1. rhombohedral RbSe2Y in R-3m, #166: HSE06 calculated band gap 2.8 eV
2. Sr2EuTaO6 in R-3: r2SCAN calculated band gap 0.7 eV
3. rhombohedral La2LiNbO6 in R-3, #148: an optimally tuned hybrid with spin-orbit coupling calculated band gap 5.6 eV
4. tetragonal BaCu2O3 in I4_1/amd, #141: r2SCAN+rVV10 calculated band gap 1.0 eV
5. orthorhombic La3SbSe3 in P222_1, #17: HSEsol calculated band gap 0.2 eV
6. CsAuO2 in Cmcm: HSE06 calculated band gap 3.3 eV
7. monoclinic PdRuSb6 in C2/m, #12: HSE06 calculated band gap 0.0 eV
8. tetragonal rubidium metaperiodate in I4_1/a, #88: HSE06 calculated band gap 4.3 eV
9. tetragonal Ca2Ge2O7Sr in I4/mmm, #139: r2SCANh calculated band gap 3.5 eV
10. orthorhombic BGeSc3 in Cmmm, #65: r2SCAN calculated band gap 0.0 eV
11. tetragonal Np2Rh2Sn in P4/mbm, #127: PBE calculated band gap 0.0 eV
12. Nd2Th3O9 in I-4m2: r2SCAN (remark: 4f levels left out) calculated band gap 3.1 eV
13. Ti2B2C in R-3m: r2SCAN calculated band gap 0.0 eV
14. LaAgO2 in Pnnm: r2SCANh calculated band gap 3.1 eV
15. triclinic Co2F6Na in P1, #1: r2SCAN+U calculated band gap 0.8 eV
16. orthorhombic CdCu2S4Si in Pmn2_1, #31: DD-r2SCANH with spin-orbit coupling calculated band gap 2.5 eV; vs measured: band gap 2.45 eV (wurtz-stannite, 300 K, indirect)